PET-OMAD-S (machine-learned potential) run on Zr6WPt intermetallic in I4/mmm, tetragonal (remark: without LO-TO splitting) finished: highest zone-center phonon frequency = 185 cm⁻¹
MACE-MPA-0 (machine-learned potential) run on tantalum nickel germanide (TaNiGe) in P-6m2, hexagonal finished: shear modulus (Hill average) = 79.19 GPa, Young's modulus (Hill average) = 213.3 GPa, elastic constant C11 = 336.4 GPa, elastic constant C12 = 172.7 GPa, elastic constant C13 = 203.1 GPa, elastic constant C33 = 264.8 GPa
LDA+U run on Cl4 In3 O4 V1 in Fmm2, orthorhombic finished: calculated band gap = 1.76 eV
GGA-PBEsol run on hafnium niobium nitride (HfNbN2) in P-3m1, trigonal, 2 + 2 superlattice finished: bulk modulus = 307 GPa